First-principles data

With r2SCAN with independent particles and HSE06's gap, at 589 nm, we obtain for B3P4N3Se2 (space group P3) a Δn at 589 nm (for hν < direct Eg) of 0.020 and a refractive index at 589 nm (for photon energies below the direct gap) of 2.09.
With r2SCAN+rVV10 with independent particles and HSE06's gap, at 589 nm, we obtain for defect chalcopyrite Al2HgSe4 a Δn at 589 nm (for hν < direct Eg) of 0.085 and a refractive index at 589 nm (for photon energies below the direct gap) of 2.74.
With r2SCAN with independent particles and HSE06's gap, at 589 nm, we obtain for Hg8Sb3O4F15 (space group P1) a Δn at 589 nm (for hν < direct Eg) of 0.515 and a refractive index at 589 nm (for photon energies below the direct gap) of 1.90.
With r2SCAN+rVV10 with independent particles and HSE06's gap, at 589 nm, we obtain for the cesium gold telluride CsAu3Te2 (space group P-3m1) a Δn at 589 nm (for hν < direct Eg) of 0.096 and a refractive index at 589 nm (for photon energies below the direct gap) of 2.98.
With r2SCAN+rVV10 with independent particles and HSE06's gap, at 589 nm, we obtain for ZrIn2OF4 (space group Pnma) a Δn at 589 nm (for hν < direct Eg) of 0.417 and a refractive index at 589 nm (for photon energies below the direct gap) of 2.18.
With r2SCAN+rVV10 with independent particles and HSE06's gap, at 589 nm, we obtain for Zn2SbBF4 (space group Pna21) a Δn at 589 nm (for hν < direct Eg) of 0.155 and a refractive index at 589 nm (for photon energies below the direct gap) of 2.17.
Calculations on the silver palladium chloride Ag2PdCl4 (space group P4/mmm) with r2SCAN+rVV10 with independent particles and HSE06's gap, at 589 nm yield a Δn at 589 nm (for hν < direct Eg) of 0.249 and a refractive index at 589 nm (for photon energies below the direct gap) of 2.15.
Calculations on Sn2BrF3 (space group P213) with r2SCAN with independent particles and HSE06's gap, at 589 nm yield a Δn at 589 nm (for hν < direct Eg) of 0.000 and a refractive index at 589 nm (for photon energies below the direct gap) of 2.08.
With r2SCAN with independent particles and HSE06's gap, at 589 nm, we obtain for InBF4 (space group Pnma) a Δn at 589 nm (for hν < direct Eg) of 0.010 and a refractive index at 589 nm (for photon energies below the direct gap) of 1.64.
With r2SCAN with independent particles and HSE06's gap, at 589 nm, we obtain for Sn2ClF3 (space group P213) a Δn at 589 nm (for hν < direct Eg) of 0.000 and a refractive index at 589 nm (for photon energies below the direct gap) of 2.01.
Calculations on Zn2GeMo2O8 (space group P63cm) with r2SCAN with independent particles and HSE06's gap, at 589 nm yield a Δn at 589 nm (for hν < direct Eg) of 0.481 and a refractive index at 589 nm (for photon energies below the direct gap) of 2.52.
Calculations on HfTi2O3N2 (space group Cmcm) with r2SCAN with independent particles and HSE06's gap, at 589 nm yield a Δn at 589 nm (for hν < direct Eg) of 0.450 and a refractive index at 589 nm (for photon energies below the direct gap) of 2.62.
Calculations on AlScCO (space group R-3m) with r2SCAN+rVV10 with independent particles and HSE06's gap, at 589 nm yield a Δn at 589 nm (for hν < direct Eg) of 0.167 and a refractive index at 589 nm (for photon energies below the direct gap) of 2.88.
With r2SCAN with independent particles and HSE06's gap, at 589 nm, we obtain for ZnHgGeS4 (space group I-4) a Δn at 589 nm (for hν < direct Eg) of 0.058 and a refractive index at 589 nm (for photon energies below the direct gap) of 2.58.
Calculations on Hg2Ge2O5 (space group C2) with r2SCAN with independent particles and HSE06's gap, at 589 nm yield a Δn at 589 nm (for hν < direct Eg) of 0.406 and a refractive index at 589 nm (for photon energies below the direct gap) of 2.03.
Calculations on Cs2S2 (space group Immm) with r2SCAN+rVV10 with independent particles and HSE06's gap, at 589 nm yield a Δn at 589 nm (for hν < direct Eg) of 0.195 and a refractive index at 589 nm (for photon energies below the direct gap) of 1.85.
With r2SCAN with independent particles and HSE06's gap, at 589 nm, we obtain for the calcium zinc titanium oxide CaZnTi2O6 (space group P42mc) a Δn at 589 nm (for hν < direct Eg) of 0.031 and a refractive index at 589 nm (for photon energies below the direct gap) of 2.38.
With r2SCAN with independent particles and HSE06's gap, at 589 nm, we obtain for the niobium oxide Nb2O5 (space group P41212) a Δn at 589 nm (for hν < direct Eg) of 0.071 and a refractive index at 589 nm (for photon energies below the direct gap) of 2.23.
With r2SCAN with independent particles and HSE06's gap, at 589 nm, we obtain for triclinic Mo2Ag2O7 a Δn at 589 nm (for hν < direct Eg) of 0.132 and a refractive index at 589 nm (for photon energies below the direct gap) of 2.50.
Calculations on SbOBr (space group Pcca) with r2SCAN with independent particles and HSE06's gap, at 589 nm yield a Δn at 589 nm (for hν < direct Eg) of 0.107 and a refractive index at 589 nm (for photon energies below the direct gap) of 2.34.
Calculations on SiClF2 (space group P-1) with r2SCAN+rVV10 with independent particles and HSE06's gap, at 589 nm yield a Δn at 589 nm (for hν < direct Eg) of 0.206 and a refractive index at 589 nm (for photon energies below the direct gap) of 1.70.
Calculations on Ba2MgMoO6 (space group Fm-3m) with r2SCAN+rVV10 with independent particles and HSE06's gap, at 589 nm yield a Δn at 589 nm (for hν < direct Eg) of 0.000 and a refractive index at 589 nm (for photon energies below the direct gap) of 2.29.
With r2SCAN+rVV10 with independent particles and HSE06's gap, at 589 nm, we obtain for Ta3Li11O9F4 (space group Cm) a Δn at 589 nm (for hν < direct Eg) of 0.379.
With r2SCAN with independent particles and HSE06's gap, at 589 nm, we obtain for B4P4N4Se3 (space group P3) a Δn at 589 nm (for hν < direct Eg) of 0.037 and a refractive index at 589 nm (for photon energies below the direct gap) of 1.95.